With LDA, we obtain for Na2CuF4 (P21/c) a highest spin moment of any atom of 0.657 μB.